Computed values

fluorite-type CoSi2 by r2SCAN meta-GGA -> modulus of rigidity 80 GPa, modulus of elasticity 211 GPa [experiment: Young's modulus 160 GPa]
tetragonal TeO2(100) with an orthorhombic GeSe(100) overlayer by r²SCAN+rVV10 -> work of separation W_sep 0.607 J m-2, minimum atom–atom distance between film and substrate 1.90 Å, interface dipole (ID) 0.853 eV
I-42m Cu2CdSnTe4(001) on Fd-3m MgRh2O4(100) by r²SCAN+rVV10 with HSE06 band edges -> valence band step from MgRh2O4 to Cu2CdSnTe4 0.912 eV, conduction band step from MgRh2O4 to Cu2CdSnTe4 -1.69 eV
Td-WTe2/1L-MoS2 contact by r²SCAN+rVV10 with HSE06 band edges (remark: this method failed a lab check: a barrier's change between two contacts, against spectra) -> n-type Schottky barrier height 0.464 eV, p-type Schottky barrier height 1.61 eV